Calculated properties

[HSE06 on r2SCAN geometries] amorphous InGaZnO4, O atom (bonded to 1 In, 1 Ga and 1 Zn; 3.25 Å from the defect) at an O vacancy (charge 0; the missing O was bonded to 1 In and 2 Zn; nearest metals Zn at 1.9 Å, In at 1.9 Å, Zn at 2.3 Å, Ga at 2.8 Å and Ga at 3.0 Å) (remark: such values missed their lab check; a learned potential made the glass): quadrupole coupling C_Q of ¹⁷O = 5.43 MHz
[DFT-LDA] perovskite SrTiO3/BaTiO3 (001) superlattice, 1 and 3 cation planes in turn, stress-free, space group Cm, pseudocubic axes a ≤ b (remark: the same calculation in r2SCAN+rVV10 missed its lab check; the cell is polar, so this may be a frozen ferroelectric's response; omits the quantum motion that keeps real SrTiO3 non-polar): soft-mode frequency along a = 104 cm-1, soft-mode frequency along b = 104 cm-1, soft-mode frequency along c = 119 cm-1, soft-mode share of the ionic permittivity along a = 0.11, soft-mode share of the ionic permittivity along b = 0.11, soft-mode share of the ionic permittivity along c = 0.32
[r2SCAN+rVV10] hydroxylated m-ZrO2(-111) with 4.5 bridging OH/nm², reaction [C4H11O3P]* + Ru(tmm)(CO)3 → [C4H11O3P]Ru(tmm)(CO)2* + CO (Ru(tmm)(CO)3 = tricarbonyl(trimethylenemethane)ruthenium) at a full inhibitor layer of butylphosphonic acid (bound by BuPO3H2 + OH* → PC4H10O3* + H2O; 4.5 per nm²), less one molecule per cell,, surface cell area 1.33 nm² (remark: not checked against measurements; the reference layer relaxed to a lower form): reaction energy (from the separated reactants to the adsorbed products) = 1.43 eV, reaction energy (from the separated reactants to the separated products) = 1.69 eV
[transition-state theory on r2SCAN+rVV10] bare Mo(110), reaction [C6H17N2Si]* + Mo(CO)6 → [C6H17N2Si]Mo(CO)5* + CO at a full inhibitor layer of bis(dimethylamino)dimethylsilane (bound by SiMe2(NMe2)2 → SiC6H17N2* + ½ H2; 2.0 per nm²), 1.54 nm² cell, gas at 10 Pa (remark: not checked against measurements; an unconfirmed saddle; other bonds change too; with estimated vibrations): log10 of the prefactor of the reaction from the adsorbed state in s⁻¹ (250 °C) = 10.4, log10 of the rate constant of the reaction from the adsorbed state in s⁻¹ (250 °C) = -8.7
[harmonic transition-state theory on r2SCAN+rVV10//rev-vdW-DF2] reaction HCOOH* + Cl* → HCOO* + HCl* on the Co(0001) surface (remark: the same calculation in rev-vdW-DF2 missed its lab check on barriers): log10 of the forward rate constant in s⁻¹ (200 °C, per site at unit coverages) = 2.7, log10 of the forward rate constant in s⁻¹ (300 °C, per site at unit coverages) = 4.7, log10 of the forward rate constant in s⁻¹ (400 °C, per site at unit coverages) = 6.2, log10 of the backward rate constant in s⁻¹ (300 °C, per site at unit coverages) = 12.8
[DFT (PBEsol)] Al1 Pt1 Y1 (Pnma), r2SCAN-relaxed structure, b < a < c: ballistic conductance per area (across the (111) plane) = 0.424 ×10¹⁵ S/m²
[PBEsol on HSE06 geometries] SiO2/Si(001) (model 3), regular Si-Si bond with added F (charge +1; 0.6 Å into the Si from the interface; nearest its centre are Si at 0.6 Å, O at 1.3 Å and O at 1.9 Å) in a stack (remark: atoms' shifts narrowly missed their lab check; one small model of the interface; the passivant doesn't stay bonded at the defect; the named bond stays whole, and another breaks): initial-state Si 2p binding-energy shift caused by the defect (one atom 4.2 Å from the defect's centre, the higher in value of 2 sorts there) = 0.65 eV, initial-state Si 2p binding-energy shift caused by the defect (mean over 2 atoms 4.3 Å from the defect's centre) = 0.27 eV, initial-state Si 2p binding-energy shift caused by the defect (one atom 4.5 Å from the defect's centre) = 0.27 eV, initial-state O 1s binding-energy shift caused by the defect (one atom 5.3 Å from the defect's centre, the 3rd highest in value of 3 sorts there) = 0.25 eV, initial-state O 1s binding-energy shift caused by the defect (one atom 5.3 Å from the defect's centre, the 2nd highest in value of 3 sorts there) = 0.37 eV, initial-state O 1s binding-energy shift caused by the defect (one atom 5.3 Å from the defect's centre, the highest in value of 3 sorts there) = 0.51 eV
[harmonic transition-state theory on RPBE//rev-vdW-DF2] *CH2CH → *CH2C + *H over Rh(211): log10 of the forward rate constant in s⁻¹ (200 °C) = 7.9, log10 of the forward rate constant in s⁻¹ (300 °C) = 8.8, log10 of the forward rate constant in s⁻¹ (400 °C) = 9.4, log10 of the backward rate constant in s⁻¹ (300 °C, per site at unit coverages) = 6.6